Relaxed structures from a DFT study of HCO adsorbed on Mo(321) precovered with 9.0 CO per nm²

They can include metastable forms and reference structures, such as a clean host or a free molecule. Learned potentials proposed many of the starting structures, and made any amorphous part.

A slab (C11HMo66O11), relaxed in rev-vdW-DF2 with the first 30 atoms held:
89
Lattice="9.9571 0 0 -1.9914 11.1768 0 0 0 25" pbc="T T F"
Mo 0 0 6
Mo 7.966 1.863 6
Mo 5.974 3.726 6
Mo 3.983 5.588 6
Mo 1.991 7.451 6
Mo 0 9.314 6
Mo 2.987 0.532 6.841
Mo 0.996 2.395 6.841
Mo 8.961 4.258 6.841
Mo 6.97 6.121 6.841
Mo 4.978 7.983 6.841
Mo 2.987 9.846 6.841
Mo 5.974 1.065 7.683
Mo 3.983 2.927 7.683
Mo 1.991 4.79 7.683
Mo 0 6.653 7.683
Mo 7.966 8.516 7.683
Mo 5.974 10.379 7.683
Mo 8.961 1.597 8.525
Mo 6.97 3.46 8.525
Mo 4.978 5.322 8.525
Mo 2.987 7.185 8.525
Mo 0.996 9.048 8.525
Mo -0.996 10.911 8.525
Mo 3.983 0.266 9.366
Mo 1.991 2.129 9.366
Mo 0 3.992 9.366
Mo 7.966 5.854 9.366
Mo 5.974 7.717 9.366
Mo 3.983 9.58 9.366
Mo 6.958 0.783 10.178
Mo 4.979 2.66 10.18
Mo 3 4.515 10.191
Mo 1.006 6.365 10.207
Mo -0.991 8.247 10.2
Mo 6.962 10.109 10.206
Mo -0.011 1.324 11.012
Mo 7.964 3.199 11.015
Mo 4.027 6.91 11.038
Mo 5.997 5.058 11.065
Mo 2.036 8.767 11.066
Mo 0.032 10.645 11.086
Mo 3.002 11.173 11.843
Mo 2.989 1.845 11.92
Mo 0.996 3.68 11.904
Mo -0.977 5.571 11.904
Mo 7.01 7.431 11.935
Mo 5.03 9.311 11.919
Mo 8.014 0.533 12.739
Mo 6.023 2.29 12.688
Mo 3.996 4.164 12.676
Mo 2.024 6.024 12.714
Mo 0.063 7.904 12.691
Mo 8.022 9.788 12.71
Mo 8.996 2.952 13.53
Mo 0.926 1.047 13.622
Mo 6.987 4.742 13.647
Mo 2.922 8.438 13.555
Mo 0.924 10.382 13.588
Mo 4.966 6.657 13.672
Mo 3.761 10.845 14.344
Mo 3.841 1.653 14.413
Mo 0.065 5.468 14.391
Mo 7.969 7.399 14.393
C -0.597 9.147 14.422
C 7.255 11.076 14.427
C 5.664 3.251 14.523
Mo 1.928 3.575 14.51
C 3.657 5.17 14.528
Mo 5.873 9.368 14.518
C 1.548 7.278 14.565
C -0.276 3.372 15.321
C 1.946 0.816 15.438
C 4.896 7.551 15.422
C 7.144 5.551 15.456
O 5.129 2.977 15.611
O 1.025 6.889 15.644
O -1.005 8.785 15.585
O 6.982 10.656 15.629
O 3.215 4.859 15.657
C 2.62 9.977 15.784
O 2.498 1.978 15.943
C 6.5 0.655 15.978
H 1.883 0.021 16.203
O 0.417 4.005 16.159
O 5.101 8.181 16.428
O 7.374 6.158 16.461
O 2.082 9.582 16.743
O 6.902 1.14 16.94

A slab (C11HMo66O11), relaxed in rev-vdW-DF2 with the first 30 atoms held:
89
Lattice="9.9571 0 0 -1.9914 11.1768 0 0 0 25" pbc="T T F"
Mo 0 0 6
Mo 7.966 1.863 6
Mo 5.974 3.726 6
Mo 3.983 5.588 6
Mo 1.991 7.451 6
Mo 0 9.314 6
Mo 2.987 0.532 6.841
Mo 0.996 2.395 6.841
Mo 8.961 4.258 6.841
Mo 6.97 6.121 6.841
Mo 4.978 7.983 6.841
Mo 2.987 9.846 6.841
Mo 5.974 1.065 7.683
Mo 3.983 2.927 7.683
Mo 1.991 4.79 7.683
Mo 0 6.653 7.683
Mo 7.966 8.516 7.683
Mo 5.974 10.379 7.683
Mo 8.961 1.597 8.525
Mo 6.97 3.46 8.525
Mo 4.978 5.322 8.525
Mo 2.987 7.185 8.525
Mo 0.996 9.048 8.525
Mo -0.996 10.911 8.525
Mo 3.983 0.266 9.366
Mo 1.991 2.129 9.366
Mo 0 3.992 9.366
Mo 7.966 5.854 9.366
Mo 5.974 7.717 9.366
Mo 3.983 9.58 9.366
Mo 6.987 0.77 10.197
Mo 4.981 2.654 10.193
Mo 2.977 4.534 10.206
Mo 0.984 6.385 10.198
Mo -0.994 8.238 10.19
Mo 6.989 10.11 10.189
Mo 0.04 1.321 11.039
Mo 3.977 6.918 11.015
Mo 1.99 8.772 11.008
Mo 8.008 3.181 11.063
Mo 6.006 5.058 11.075
Mo 0.038 10.643 11.102
Mo -0.965 5.56 11.834
Mo 3.009 1.879 11.898
Mo 1.049 3.716 11.924
Mo 6.989 7.432 11.918
Mo 4.981 9.273 11.902
Mo 2.984 11.158 11.918
Mo 7.966 0.445 12.716
Mo 6.038 2.331 12.662
Mo 4.045 4.202 12.703
Mo 7.96 9.767 12.677
Mo 2.05 6.123 12.754
Mo 0.053 7.921 12.801
Mo 3.037 8.579 13.524
Mo 1.036 10.409 13.507
Mo 8.911 2.84 13.553
Mo 6.899 4.788 13.59
Mo 4.891 6.635 13.627
Mo 1.018 1.042 13.678
Mo 7.812 7.109 14.306
Mo 4.036 1.71 14.385
C 5.394 3.519 14.437
Mo -0.192 5.219 14.365
Mo 4.066 11.081 14.444
Mo 1.928 3.758 14.525
C 3.305 5.483 14.454
Mo 5.95 9.118 14.486
C 7.662 1.628 14.642
C 7.799 10.669 14.589
C -0.02 8.628 14.682
C 3.749 8.987 15.306
C 5.964 6.389 15.429
C 1.12 1.885 15.457
O 5.007 3.172 15.601
O 3.009 5.064 15.648
O 7.102 1.293 15.704
O 7.313 10.323 15.682
C 8.607 4.294 15.756
O 0.07 9.124 15.759
O 6.583 7.55 15.894
C 3.86 0.495 16.014
C 0.424 6.148 16.084
O 4.492 9.602 16.128
H 5.867 5.627 16.221
O 1.293 2.568 16.436
O 8.069 3.907 16.719
O 1.81 11.132 17.038
O 0.742 6.592 17.097

A slab (C11HMo66O11), relaxed in rev-vdW-DF2 with the first 30 atoms held:
89
Lattice="9.9571 0 0 -1.9914 11.1768 0 0 0 25" pbc="T T F"
Mo 0 0 6
Mo 7.966 1.863 6
Mo 5.974 3.726 6
Mo 3.983 5.588 6
Mo 1.991 7.451 6
Mo 0 9.314 6
Mo 2.987 0.532 6.841
Mo 0.996 2.395 6.841
Mo 8.961 4.258 6.841
Mo 6.97 6.121 6.841
Mo 4.978 7.983 6.841
Mo 2.987 9.846 6.841
Mo 5.974 1.065 7.683
Mo 3.983 2.927 7.683
Mo 1.991 4.79 7.683
Mo 0 6.653 7.683
Mo 7.966 8.516 7.683
Mo 5.974 10.379 7.683
Mo 8.961 1.597 8.525
Mo 6.97 3.46 8.525
Mo 4.978 5.322 8.525
Mo 2.987 7.185 8.525
Mo 0.996 9.048 8.525
Mo -0.996 10.911 8.525
Mo 3.983 0.266 9.366
Mo 1.991 2.129 9.366
Mo 0 3.992 9.366
Mo 7.966 5.854 9.366
Mo 5.974 7.717 9.366
Mo 3.983 9.58 9.366
Mo 6.966 0.796 10.198
Mo 4.97 2.654 10.174
Mo 2.987 4.514 10.187
Mo 1.002 6.386 10.187
Mo -0.987 8.242 10.196
Mo 6.975 10.108 10.209
Mo 0.019 1.318 11.007
Mo 2.037 8.777 11.04
Mo 8.001 3.185 11.055
Mo 5.997 5.061 11.065
Mo 4.006 6.91 11.079
Mo 0.052 10.645 11.069
Mo 2.995 1.85 11.897
Mo 1.014 3.707 11.906
Mo 8.955 5.577 11.908
Mo 6.992 7.407 11.87
Mo 5.021 9.29 11.932
Mo 3.032 11.142 11.91
Mo 7.991 0.539 12.707
Mo 5.959 2.397 12.667
Mo 3.995 4.178 12.722
Mo 2.009 6.065 12.652
Mo 0.064 7.96 12.696
Mo 7.997 9.803 12.71
Mo 0.926 1.046 13.582
Mo 8.931 2.92 13.554
Mo 0.98 10.348 13.603
Mo 7.014 4.715 13.651
Mo 4.985 6.598 13.68
Mo 2.989 8.533 13.672
Mo 3.842 1.53 14.274
Mo 6.051 9.226 14.305
C 7.123 2.181 14.439
Mo 1.912 3.582 14.412
Mo 7.973 7.301 14.359
Mo 5.909 0.091 14.479
Mo 0.021 5.4 14.467
C 1.63 7.097 14.496
C 7.337 11.118 14.475
C 3.697 5.099 14.606
C -0.583 8.81 14.649
C 2.949 9.505 15.392
O 0.011 9.595 15.425
C 1.374 1.662 15.535
C 4.754 7.31 15.549
O 6.758 1.653 15.566
C 6.631 5.049 15.623
O 1.194 6.781 15.636
O 6.82 10.724 15.584
O 3.144 4.865 15.696
O 2.641 2.078 15.845
C -0.465 4.188 16.025
C 7.712 7.811 16.306
H 0.741 1.592 16.435
O 3.148 10.129 16.407
O 4.649 7.502 16.695
O 6.397 4.984 16.757
O 9.215 3.612 16.997
O 7.673 8.09 17.424

A slab (C11HMo66O11), relaxed in rev-vdW-DF2 with the first 30 atoms held:
89
Lattice="9.9571 0 0 -1.9914 11.1768 0 0 0 25" pbc="T T F"
Mo 0 0 6
Mo 7.966 1.863 6
Mo 5.974 3.726 6
Mo 3.983 5.588 6
Mo 1.991 7.451 6
Mo 0 9.314 6
Mo 2.987 0.532 6.841
Mo 0.996 2.395 6.841
Mo 8.961 4.258 6.841
Mo 6.97 6.121 6.841
Mo 4.978 7.983 6.841
Mo 2.987 9.846 6.841
Mo 5.974 1.065 7.683
Mo 3.983 2.927 7.683
Mo 1.991 4.79 7.683
Mo 0 6.653 7.683
Mo 7.966 8.516 7.683
Mo 5.974 10.379 7.683
Mo 8.961 1.597 8.525
Mo 6.97 3.46 8.525
Mo 4.978 5.322 8.525
Mo 2.987 7.185 8.525
Mo 0.996 9.048 8.525
Mo -0.996 10.911 8.525
Mo 3.983 0.266 9.366
Mo 1.991 2.129 9.366
Mo 0 3.992 9.366
Mo 7.966 5.854 9.366
Mo 5.974 7.717 9.366
Mo 3.983 9.58 9.366
Mo 6.956 0.783 10.184
Mo 4.98 2.66 10.182
Mo 2.998 4.515 10.193
Mo 1.008 6.365 10.207
Mo -0.987 8.244 10.195
Mo 6.962 10.11 10.206
Mo -0.008 1.324 11.015
Mo 7.967 3.199 11.017
Mo 4.024 6.913 11.035
Mo 5.995 5.058 11.065
Mo 2.038 8.771 11.065
Mo 0.034 10.646 11.086
Mo 3.004 11.175 11.847
Mo 2.995 1.842 11.924
Mo 0.999 3.679 11.908
Mo -0.969 5.554 11.89
Mo 7.007 7.427 11.922
Mo 5.032 9.31 11.924
Mo 8.019 0.535 12.743
Mo 6.029 2.3 12.701
Mo 3.992 4.168 12.678
Mo 2.007 6.031 12.722
Mo 0.051 7.912 12.682
Mo 8.021 9.788 12.702
Mo 9.005 2.964 13.537
Mo 0.93 1.035 13.626
Mo 6.99 4.753 13.647
Mo 2.917 8.439 13.557
Mo 0.917 10.365 13.6
Mo 4.966 6.659 13.668
Mo 8.015 7.318 14.293
Mo 3.773 10.837 14.347
Mo 3.843 1.648 14.412
Mo 0.045 5.485 14.422
C 7.269 11.065 14.43
C 5.679 3.252 14.544
Mo 1.934 3.563 14.504
C 3.669 5.172 14.532
C -0.582 9.123 14.455
Mo 5.879 9.37 14.529
C 1.598 7.26 14.609
C -0.262 3.378 15.322
C 1.944 0.821 15.447
C 4.984 7.528 15.431
O 5.132 2.968 15.623
C 7.067 5.345 15.576
O -1.033 8.726 15.582
O 6.997 10.648 15.634
O 3.223 4.849 15.655
O 1.052 6.889 15.674
C 2.64 9.965 15.792
O 2.501 1.98 15.946
C 6.51 0.651 15.979
H 1.879 0.027 16.214
O 0.435 4.028 16.15
O 5.196 8.164 16.434
O 7.11 5.565 16.723
O 2.113 9.569 16.756
O 6.918 1.138 16.938

A slab (C11HMo66O11), relaxed in rev-vdW-DF2 with the first 30 atoms held:
89
Lattice="9.9571 0 0 -1.9914 11.1768 0 0 0 25" pbc="T T F"
Mo 0 0 6
Mo 7.966 1.863 6
Mo 5.974 3.726 6
Mo 3.983 5.588 6
Mo 1.991 7.451 6
Mo 0 9.314 6
Mo 2.987 0.532 6.841
Mo 0.996 2.395 6.841
Mo 8.961 4.258 6.841
Mo 6.97 6.121 6.841
Mo 4.978 7.983 6.841
Mo 2.987 9.846 6.841
Mo 5.974 1.065 7.683
Mo 3.983 2.927 7.683
Mo 1.991 4.79 7.683
Mo 0 6.653 7.683
Mo 7.966 8.516 7.683
Mo 5.974 10.379 7.683
Mo 8.961 1.597 8.525
Mo 6.97 3.46 8.525
Mo 4.978 5.322 8.525
Mo 2.987 7.185 8.525
Mo 0.996 9.048 8.525
Mo -0.996 10.911 8.525
Mo 3.983 0.266 9.366
Mo 1.991 2.129 9.366
Mo 0 3.992 9.366
Mo 7.966 5.854 9.366
Mo 5.974 7.717 9.366
Mo 3.983 9.58 9.366
Mo 6.959 0.811 10.203
Mo 4.977 2.651 10.185
Mo 2.987 4.519 10.196
Mo 1.004 6.382 10.192
Mo -0.995 8.227 10.205
Mo 6.966 10.117 10.188
Mo 5.986 5.058 11.003
Mo 2.027 8.772 11.034
Mo 0.035 1.322 11.086
Mo 7.98 3.184 11.063
Mo 4.011 6.918 11.101
Mo 0.052 10.629 11.052
Mo 5.039 0.003 11.925
Mo 2.999 1.849 11.863
Mo 1.004 3.691 11.917
Mo -0.988 5.56 11.925
Mo 6.976 7.446 11.899
Mo 4.992 9.315 11.881
Mo 8.016 0.464 12.72
Mo 4.048 4.137 12.703
Mo 1.986 6.024 12.698
Mo 0.012 7.911 12.72
Mo 8.031 9.792 12.662
Mo 6.054 2.417 12.752
Mo 6.983 4.871 13.518
Mo 4.914 6.596 13.534
Mo 0.934 10.301 13.542
Mo 0.911 1.012 13.562
Mo 8.936 2.951 13.656
Mo 2.958 8.543 13.679
Mo 3.82 1.528 14.341
C 7.289 1.787 14.439
Mo 1.889 3.591 14.386
Mo 7.956 7.446 14.446
Mo 5.921 9.109 14.365
C 7.225 10.933 14.369
C 3.491 5.199 14.472
Mo -0.17 5.42 14.49
C 1.56 7.119 14.497
Mo 5.877 0.089 14.568
C -0.468 9.203 14.568
O 0.344 2.297 15.279
C 7.586 5.399 15.293
C 3.075 9.385 15.454
O 7.036 1.383 15.648
O 3.037 4.954 15.624
O 1.098 6.774 15.61
O 6.922 10.58 15.563
C 0.089 3.619 15.658
O -0.968 8.827 15.661
C 2.75 0.654 15.833
C 5.482 7.781 15.849
C 4.544 2.646 15.891
O 8.335 5.974 16.142
O 3.273 10.075 16.432
H -0.122 3.665 16.74
O 2.227 0.259 16.793
O 4.974 3.201 16.803
O 5.268 7.125 16.788

A slab (C10Mo66O10), relaxed in rev-vdW-DF2 with the first 30 atoms held:
86
Lattice="9.9571 0 0 -1.9914 11.1768 0 0 0 25" pbc="T T F"
Mo 0 0 6
Mo 7.966 1.863 6
Mo 5.974 3.726 6
Mo 3.983 5.588 6
Mo 1.991 7.451 6
Mo 0 9.314 6
Mo 2.987 0.532 6.841
Mo 0.996 2.395 6.841
Mo 8.961 4.258 6.841
Mo 6.97 6.121 6.841
Mo 4.978 7.983 6.841
Mo 2.987 9.846 6.841
Mo 5.974 1.065 7.683
Mo 3.983 2.927 7.683
Mo 1.991 4.79 7.683
Mo 0 6.653 7.683
Mo 7.966 8.516 7.683
Mo 5.974 10.379 7.683
Mo 8.961 1.597 8.525
Mo 6.97 3.46 8.525
Mo 4.978 5.322 8.525
Mo 2.987 7.185 8.525
Mo 0.996 9.048 8.525
Mo -0.996 10.911 8.525
Mo 3.983 0.266 9.366
Mo 1.991 2.129 9.366
Mo 0 3.992 9.366
Mo 7.966 5.854 9.366
Mo 5.974 7.717 9.366
Mo 3.983 9.58 9.366
Mo 6.985 0.772 10.202
Mo 4.978 2.652 10.197
Mo 2.973 4.535 10.206
Mo 0.989 6.393 10.206
Mo -0.989 8.241 10.183
Mo 6.993 10.111 10.184
Mo 0.044 1.324 11.038
Mo 2.001 8.767 11.006
Mo 8.012 3.17 11.064
Mo 6.011 5.042 11.064
Mo 4.005 6.903 11.08
Mo 0.045 10.645 11.097
Mo -0.974 5.58 11.833
Mo 3.007 1.881 11.891
Mo 1.04 3.725 11.93
Mo 6.987 7.428 11.914
Mo 4.987 9.276 11.902
Mo 2.991 11.153 11.922
Mo 7.983 9.777 12.638
Mo 7.977 0.443 12.716
Mo 6.024 2.337 12.682
Mo 4.012 4.193 12.697
Mo 2.012 6.13 12.744
Mo 0.047 7.937 12.841
Mo 8.906 2.842 13.55
Mo 6.881 4.77 13.546
Mo 3.048 8.575 13.549
Mo 1.055 10.402 13.489
Mo 4.907 6.574 13.595
Mo 1.023 1.062 13.684
Mo 7.718 7.189 14.28
Mo 4.047 1.7 14.372
Mo -0.243 5.224 14.37
C 3.235 5.524 14.419
Mo 5.991 9.082 14.432
C 5.354 3.629 14.479
Mo 1.883 3.795 14.542
C 7.82 10.702 14.547
Mo 4.057 11.105 14.459
C 7.62 1.639 14.609
C -0.029 8.586 14.754
C 3.847 8.95 15.29
C 1.147 1.893 15.466
O 4.95 3.2 15.604
O 2.996 5.123 15.632
O 7.295 10.308 15.616
O 7.096 1.301 15.698
C 8.43 4.406 15.714
O -0.076 8.958 15.875
C 3.892 0.433 15.96
C 0.403 6.051 16.132
O 4.615 9.529 16.12
O 1.31 2.582 16.445
O 7.865 4.026 16.668
O 1.846 11.007 16.952
O 0.708 6.437 17.172
